Calculated properties

## (11-20) rhombohedral Al2NP surface (R-3m), slab thickness = 9.4 Å
DFT-PBEsol results
surface energy σ: 0.41 J m-2

## NaAgClBr (R3m)
DFT-PBEsol results
a-axis length: 4.060 angstrom
c-axis lattice parameter: 19.14 angstrom

## Mg2SnS3 (Immm)
hybrid DFT (HSE06) results
calculated band gap: 1.42 eV

## (100) rutile GeO2 surface, slab thickness = 8.9 Å
DFT (LDA) results
E_vac − E_CBM: 6.65 eV

## (110) tetragonal SiO2 surface (I-4), slab thickness = 18.8 Å
DFT (r2SCAN) results
remark: doubtful: it includes the strain energy of another functional's geometry
surface energy σ: 1.79 J m-2
experiment: SiO2 (amorphous): mean surface energy 0.259 J/m² (296 K, heat of solution)

## orthorhombic ordered AlAs0.5P0.5 (Pmc21)
DFT-PBE results
remark: doubtful: it includes the strain energy of another functional's geometry
E_form: -0.55 eV per atom

## (010) orthorhombic Rb2Pd3Se4 surface (Fddd), slab thickness = 8.5 Å
DFT-PBE results
work function φ: 4.34 eV

## (11-20) trigonal InGaAlAs3 surface (P3m1), slab thickness = 4.2 Å
hybrid DFT (HSE06) results
calculated smallest direct gap: 2.509 eV

## (100) monoclinic PdPtS2 surface (P2/m), slab thickness = 21.4 Å
DFT-PBE results
remark: doubtful: the gap is so narrow that the bands may be crossed or inverted
calculated band gap: 0.04 eV

## (001) rock-salt ZnO surface, slab thickness = 10.7 Å
PW91 results
calculated smallest direct gap: 2.312 eV
experiment: bulk ZnO (wurtzite, P63mc): band gap 3.2 eV

## Na3AgC2O6 (P-6m2)
MACE-MPA-0+D3(BJ) (machine-learned potential) results
remark: doubtful: the cell and its end members may not have kept one structure
Na2CO3–Ag2CO3 mixing energy (P63/mmc endmembers as reference): -9.265 meV per atom

## (11-20) trigonal Y3C2Br surface (P-3m1), slab thickness = 3.6 Å
DFT (LDA) results
avg. NN distance r_NN: 2.298 angstrom
height difference between the highest and lowest nuclei in the film: 2.262 angstrom
shortest interatomic contact: 2.151 angstrom

## Sn2SSe3 (Pm), sheet, 1 layer
PBE+D3(BJ) results
avg. NN distance r_NN: 2.663 angstrom
thickness d from the bottommost to the topmost atom: 3.234 angstrom
a-axis length: 3.787 angstrom
unit-cell edge length b: 6.549 angstrom

## tetragonal YNi2B2C (I4/mmm), point defect V_Y^0, periodic cell with 30 atoms
DFT-PBE results
remark: doubtful: the average over energy may be far from the value at the Fermi level itself, and can even change the other way
DOS within ~0.4 eV of E_F: 0.328 states/eV per atom

## Sn2S3Se (Imm2), Al substituting for Sn (next to 5 S and 1 Se), 12.5% Al
PBE0 results
calculated widest DOS gap near the Fermi level E_F: 0.848 eV
calculated HOMO-LUMO energy gap ΔE_HL: 0.000 eV

## (111) diamond-cubic Ge surface (Fd-3m), slab thickness 16.6 Å, H-passivated
HSE03 results
E_vac − E_CBM: 3.95 eV